Simulation summary

InAl3As4 (No. 215), Be-for-Al substitution, chemically ordered alloy; HSE06 + a hydrogenic model with r2SCAN's band mass (remark: not checked against measurements); transition level above valence band (0/-1): 0.09 eV; transition level below conduction band (0/-1): 2.07 eV
wurtzite AlN (P63mc), B on Al's site next to a vacancy of N, net spin 1 μB at charge 0 and 0 μB at charge -1; DFT (r2SCAN) (remark: this method missed its lab check); transition level above valence band (0/-1): 4.19 eV; transition level below conduction band (0/-1): 0.72 eV